Crystal & Symmetry & Case & Method & Remark & Result \\
\hline
free-standing (110) slab of tetragonal (P42/nmc) ZrO$_{2}$ with 6 cation layers & - & indices for (a, b, c) = (3.6, 3.6, 5.2) Å, 3 H$_{2}$O(ads) per 26 Å² on each side & LDA on r2SCAN+rVV10 geometries & the same calculation in r2SCAN+rVV10 missed its lab check & surface energy γ (mean of both faces, relative to the crystal and free H2O at 0 K) -1.12 J m⁻²; E$_{ads}$ per H$_{2}$O on the clean slab (negative if exothermic) -1.802 eV \\
a free-standing (001) film of 4 cation layers cut from antipolar orthorhombic (Pbca) Hf0.5Zr0.5O2 & - & indexed on a 10.0 × 5.2 × 5.1 Å cell, Hf and Zr in alternate planes, bare & r2SCAN on r2SCAN+rVV10 geometries & not checked against measurements & surface energy γ (mean of both faces) 1.86 J m⁻²; relative energy ΔE referenced to monoclinic P21/c bulk 803.0 meV per cation; ΔE$_{bulk}$ of the parent phase relative to the m-phase (P21/c) 41.3 meV per cation; absolute difference in E$_{vac}$ between the top and bottom surfaces 0.00 eV \\
freestanding (111)-oriented monoclinic HfO$_{2}$ (P21/c) thin film with a thickness of 2 cation layers & - & H$_{2}$O uptake: 4 per 49 Å² per face & r2SCAN on r2SCAN+rVV10 geometries & the same calculation in r2SCAN+rVV10 missed its lab check & surface energy γ (mean of both faces, relative to the crystal and free H2O at 0 K) -0.19 J m⁻²; E$_{ads}$ per H$_{2}$O on the clean slab (negative if exothermic) -1.250 eV \\
titanium silicide TiSi$_{2}$ & Fddd & (111)-oriented surface, outer planes as cut: Si/Ti/Ti/Si at depths of 0.0/0.3/1.3/1.6 Å, axes: 4.8 × 8.3 × 8.5 Å & rev-vdW-DF2 & not checked against measurements & surface energy γ (at mid-range chemical potentials) 2.27 J m⁻²; surface energy γ (Si-poor limit) 2.24 J m⁻²; surface energy γ (Si-rich limit) 2.30 J m⁻² \\
free-standing (112)-oriented anatase TiO$_{2}$ film (I41/amd, 6 cation layers thick) & - & equilibrium in-plane lattice, per-area values based on the as-cut area, adsorbate-free & r2SCAN on r2SCAN+rVV10 geometries & not checked against measurements & surface energy γ (mean of both faces) 0.98 J m⁻²; absolute difference in E$_{vac}$ between the top and bottom surfaces 0.00 eV \\
CoSi & P213 & (301) surface, outer planes as cut: Co/Co/Co/Si at depths of 0.0/0.1/0.3/0.6 Å & r2SCAN+rVV10//rev-vdW-DF2 & not checked against measurements & surface energy γ (at mid-range chemical potentials) 2.94 J m⁻² \\
a free-standing (10-10) film of 6 cation layers cut from α (corundum, R-3c) Ga2O3 & - & indexed on a 5.0 × 5.0 × 13.4 Å cell, bare & LDA on r2SCAN+rVV10 geometries & not checked against measurements & surface energy γ (mean of both faces) 1.83 J m⁻²; energy relative to the bulk β (C2/m) phase 633.1 meV per cation; energy of the crystal that it was cut from relative to the bulk β (C2/m) phase -6.1 meV per cation; absolute difference in E$_{vac}$ between the top and bottom surfaces 0.00 eV \\
unsupported 3-cation-layer slab model of the (01$\bar{1}$2) surface of α-Al$_{2}$O$_{3}$ (corundum, R$\bar{3}$c) & - & Miller indices referred to a 4.8 × 4.8 × 13.0 Å cell, clean surface & PBEsol on r2SCAN+rVV10 geometries & not checked against measurements & surface energy γ (mean of both faces) 2.17 J m⁻²; energy relative to the bulk α (corundum, R-3c) phase 1098.1 meV per cation; absolute difference in E$_{vac}$ between the top and bottom surfaces 1.78 eV \\
rhodium silicide Rh$_{2}$Si & Pnma & (111)-oriented surface, outer planes as cut: Rh/Rh/Rh/Rh at depths of 0.0/0.2/0.3/0.5 Å, axes: 5.5 × 3.9 × 7.4 Å & RPBE//rev-vdW-DF2 & not checked against measurements & surface energy γ (at mid-range chemical potentials) 2.08 J m⁻² \\
a free-standing (11-20) film of 10 cation layers cut from wurtzite (P63mc) AlN & - & with 1 H2O taken up on each face per 27 Å² cell & one-shot HSE06 on r2SCAN+rVV10 orbitals and geometries & the same calculation in r2SCAN+rVV10 missed its lab check & surface energy γ (mean of both faces, relative to the crystal and free H2O at 0 K) 0.83 J m⁻²; E$_{ads}$ per H$_{2}$O on the clean slab (negative if exothermic) -2.711 eV \\